With r2SCAN, we obtain for rhombohedral Al4 C5 Hf2 (space group R-3m, No. 166) a density of 6.71 g/cm³, an energy above competing phases of 19 meV/atom, a cohesive energy of 6.45 eV/atom and a states at Fermi level of 0.16 per eV per atom.
With derived from G0W0@HSE06, we obtain for orthorhombic ordered CdSe0.75S0.25 (space group Pmn21, No. 31) a widening of HSE06's gap by G0W0 of 0.50 eV.